We ran r²SCAN-D4//ωB97X-D3(BJ) on the gas-phase ion-pair formation e⁻ + GaCl3(NCMe) → GaCl2(NCMe)⁺ + Cl⁻ + e⁻ (NCMe: acetonitrile) (remark: not checked against measurements) and found that its thermochemical threshold energy at 0 K is 7.19 eV. We ran r²SCAN-D4//ωB97X-D3(BJ) on dissociative electron attachment to gas-phase SiHCl2I yielding SiHCl2⁻ + I (remark: not checked against measurements) and found that its thermochemical threshold energy at 0 K is 0.90 eV. When an isolated pair of neutral Cl and Pd atoms (lowest electronic state found, classical scattering by the repulsive part of the potential, by centre-of-mass energy) is calculated with scalar-relativistic ωB97M-V (remark: not checked against measurements), the momentum-transfer cross section (at 100 eV) is 3.75 Å², the momentum-transfer cross section (at 300 eV) is 2.36 Å², the momentum-transfer cross section (at 1000 eV) is 1.27 Å² and the momentum-transfer cross section (at 3000 eV) is 0.617 Å². We ran PBEsol ΔSCF on HSE06 geometries on a Hf atom (bonded to 6 O at 1.94 to 2.20 Å; 2.8 Å from the defect's centre; 3.1 Å into the amorphous HfO2 from the SiO2/HfO2 interface nearest the channel's lower face) at interstitial H (charge +1; 1.0 Å into the amorphous HfO2 from the SiO2/HfO2 interface nearest the channel's lower face) in a stack of (110) silicon with HfO2 over an interlayer of SiO2 (remark: atoms' shifts narrowly missed their lab check; one small model of the interface; without the defect, a final state kept from drawing electrons into an empty level; a final state kept from drawing electrons into an empty level; the frozen core made Hf's shifts 21% too large in test molecules) and found that its core-level Hf 4f binding-energy shift (relative to the same atom without the defect) is 0.66 eV, its initial-state part of the Hf 4f shift (relative to the same atom without the defect) is 0.68 eV and its final-state (screening) part of the Hf 4f shift (relative to the same atom without the defect) is -0.02 eV. When an O atom (bonded to C, and to Ti of the surface) of intact adsorbed benzaldehyde on bare TiN(100) (coverage 0.86 per nm²) is calculated with r²SCAN on r²SCAN+rVV10 geometries, the Bader charge of O (ground state) is -1.19 e, the Bader charge of O (with the core hole, counting its charge) is -0.74 e and the adsorbate's gain of Bader electrons with the core hole (which overstates the charge transfer) is 0.59. We ran HISS on iridium substituting for aluminum in sapphire (Al2O3) (net spin 2 μB at charge -2 and 1 μB at charge -3) (remark: one charge is never the lowest (negative U); the spin is unsure; a lower electronic state was found; such values missed their lab check) and found that its vertical photoionization energy (electron release from charge -3) is 4.16 eV and its vertical emission energy if radiative (hole capture at charge -3) is 5.29 eV. When aluminum substituting for silicon adjacent to carbon substituting for silicon in alpha-quartz SiO2 (charge -1, C1 symmetry, local vibrational mode: the 4th highest of 5, in a phonon gap) is calculated with DFT (r2SCAN) (remark: its lab check passed, but had no case like this), the isotope shift of the harmonic wavenumber (¹³C in place of ¹²C at the defect's C) is -10.1 cm-1. When gaseous GaO (name: gallium monoxide) is calculated with binary-encounter-Bethe (BEB) theory on Hartree-Fock orbitals with an ωB97M-V threshold (remark: not checked against measurements), the electron-impact ionization rate coefficient (Maxwellian electrons, kT = 2 eV) is 1.3e-16 m³/s, the electron-impact ionization rate coefficient (Maxwellian electrons, kT = 3 eV) is 9.9e-16 m³/s, the electron-impact ionization rate coefficient (Maxwellian electrons, kT = 5 eV) is 5.9e-15 m³/s and the electron-impact ionization rate coefficient (Maxwellian electrons, kT = 10 eV) is 2.9e-14 m³/s. When HfCl4 adsorbed on a full inhibitor layer of acetic acid (bound by AcOH → C2H3O* + O* + ½ H2; 3.9 per nm²) on clean Mo(110) (1.54 nm² cell, gas at 10 Pa) is calculated with transition-state theory on rev-vdW-DF2//r²SCAN+rVV10 (remark: not checked against measurements; with estimated vibrations), the log10 of the equilibrium fractional coverage by the intact molecule, ignoring reactions (250 °C) is -0.4. When perovskite SrTiO3 with 3 Sr replaced by Ba in a supercell of 4 formula units (lowest arrangement found, (111) film at -2% biaxial strain, space group Pm, pseudocubic axes a ≤ b ≤ c) is calculated with DFT (LDA) (remark: not checked against measurements; for one orientation of the dopants), the lattice constant a is 3.886 Å, the lattice constant b is 3.888 Å, the lattice constant c is 3.888 Å, the volume per formula unit is 58.69 Å³, the mean bond angle at the anions that join octahedra is 177.2 degrees and the largest deviation of a cell angle from 90° is 1.2 degrees. We ran RPBE//rev-vdW-DF2 on the reaction Al(CH3CH(CH2)CH3)2(Me-amd)* → Al(CH3CH(CH2)CH3)(Me-amd)* + CH3CH(CH2)CH3* on Al-terminated RuAl(100) (Me-amd: N,N'-dimethylacetamidinate) (remark: the reactant is unbound in this method, so this means little) and found that its activation barrier from the adsorbed reactant is 0.44 eV. We ran RPBE on cobalt substituting for silicon in orthorhombic TiSi2 (titanium silicide) [Cmcm, No. 63] (the 4c Si site whose nearest neighbor is Si at 2.51 Å) (remark: not checked against measurements) and found that its formation energy relative to that of Co's most stable site (extreme Ti-rich limit, where a native defect costs no energy) is 0.00 eV, its formation energy relative to that of Co's most stable site (extreme Si-rich limit, where a native defect costs no energy) is 0.67 eV and its formation energy relative to that of Co's most stable site (chemical potentials midway between their two extremes) is 0.00 eV. When o-HfO2 (Pca2₁, polar) ((111) film at -2% biaxial strain, single domain, axis 1 the long one and 3 along the polarization as counted from fluorite) is calculated with r²SCAN+rVV10, the clamped-ion piezoelectric constant e33 is 0.63 C/m², the internal-strain part of the piezoelectric constant e33 is -2.38 C/m² and the clamped-ion elastic constant C33 is 478 GPa. We ran HSEsol on N on O's site next to N on O's site in wurtzite ZnO [P63mc] (in its lowest form at each charge) (remark: not checked against measurements) and found that its relaxation volume (charge +2, Fermi level at the valence band top) is 12.5 Å³, its relaxation volume (charge +2, Fermi level at the conduction band bottom) is 17.2 Å³, its slope of the formation energy with tensile biaxial strain in the (001) plane (charge +2, Fermi level at the valence band top) is -150 meV/%, its slope of the formation energy with tensile strain under uniaxial stress along [100] (charge +2, Fermi level at the valence band top, minimum over orientations) is -44 meV/% and its slope of the formation energy with tensile strain under uniaxial stress along [100] (charge +2, Fermi level at the valence band top, maximum over orientations) is -40 meV/%. When layered hexagonal Al0.67Sc0.33N with Ti donors on 6.25% of the cation sublattice and compensating metal-site vacancies on 2.08% of it, flat layers imposed (stress-free, one quasi-random Al28Sc16Ti3N48 cell) is calculated with r²SCAN+rVV10, the effective coordination number of Al is 4.5, the mean bond length of Al is 1.974 Å, the effective coordination number of Sc is 4.8, the mean bond length of Sc is 2.109 Å, the effective coordination number of Ti is 4.7 and the mean bond length of Ti is 1.985 Å. When the gas-phase reaction MoCl5 + SiF(OH)(OSiH3)2 → Mo(OSiF(OSiH3)2)Cl4 + HCl (second reactant: a molecular model of a silanol beside a fluoride; surface modeled: silica) is calculated with ωB97X-D3(BJ), the activation entropy at 298 K and 1 bar (from separated reactants, doublet path) is -227.8 J/(mol K) and the zero-point contribution to the activation enthalpy (from separated reactants, doublet path) is -6.9 kJ/mol. When perovskite SrTiO3 with 4 Sr replaced by Ca in a supercell of 8 formula units (one quasi-random cell, (001) film clamped to the lattice of LaNiO3, space group Pm, pseudocubic axes a ≤ b) is calculated with DFT (LDA) (remark: not checked against measurements; the perovskite cell's tilts and polarity may come from its cation order; for one orientation of the dopants; omits the quantum motion that keeps real SrTiO3 non-polar; includes local shifts around the defects), the mean polar displacement of Ti along a is 0.000 Å, the mean polar displacement of Ti along b is 0.011 Å and the mean polar displacement of Ti along c is 0.114 Å. When LaTe3 [Cmcm] (r2SCAN structure, axes a < c < b) is calculated with hybrid DFT (HSE06) (remark: without dispersion, so weakly bound layers or chains may lie too far apart), the mean Fermi velocity is 16.6 ×10⁵ m/s. When interstitial As in 3R-MoS2 [R3m] is calculated with DD-RSH-CAM (remark: a lower state may be missing; a further charge may be stable; this method missed its lab check), the lowest stable charge is -1 e. When the gas-phase dissociative electron attachment e⁻ + B(SH)3 → B(SH)2 + SH⁻ is calculated with PBE0-D3(BJ)//ωB97X-D3(BJ) (remark: not checked against measurements), the thermochemical threshold energy at 0 K is 2.04 eV. We ran r²SCAN+rVV10 on wurtzite AlN with Sr on 8.33% of the cation sites and Hf on 8.33% of the cation sites (stress-free, one quasi-random Al40Sr4Hf4N48 cell) and found that its volume per cation site is 22.78 Å³, its c/a ratio is 1.583 and its mean internal parameter u is 0.3851. We ran DFT (r2SCAN) on interstitial C at the (011) twin boundary in MnP-type NiSi (1.51 solute atoms per nm²) and found that its shortest C-Si distance is 1.83 Å, its shortest C-Ni distance is 1.93 Å, its Bader charge of the C solute is -2.14 e and its expansion normal to the boundary, relative to the clean one is 0.16 Å. We ran DFT (r2SCAN) on the 99 O atoms in amorphous In-Ga-Zn oxide (In:Ga:Zn = 1:2:1) (defect-free, quenched sample 3) (remark: not checked against measurements; a learned potential made the glass) and found that its mean initial-state O 1s binding-energy shift (of the 3 bonded to 2 In and 2 Zn, relative to the mean of all) is -0.01 eV, its mean initial-state O 1s binding-energy shift (of the 3 bonded to 3 In and 1 Zn, relative to the mean of all) is 0.05 eV, its mean initial-state O 1s binding-energy shift (of the 18 bonded to 1 In and 2 Ga, relative to the mean of all) is -0.05 eV, its mean initial-state O 1s binding-energy shift (of the 7 bonded to 1 In, 2 Ga and 1 Zn, relative to the mean of all) is 0.39 eV, its mean initial-state O 1s binding-energy shift (of the 3 bonded to 1 In and 3 Ga, relative to the mean of all) is 0.28 eV and its mean initial-state O 1s binding-energy shift (of the 10 bonded to 1 In, 1 Ga and 1 Zn, relative to the mean of all) is -0.28 eV. When the band of the antisymmetric Si-H stretch of SiH3 bonded to Ge (2 modes per cell) at the reacting site after the step SiH3Cl(g) → SiH3* + Cl* (at the two atoms of one dimer (bare Ge and bare Ge)) on otherwise H-passivated Si(001)-(2×1) surface (2.4 nm² cell) is calculated with rev-vdW-DF2 (remark: not checked against measurements; the product may have lower forms), the infrared intensity (per cell, field normal to the surface) is 12 km/mol.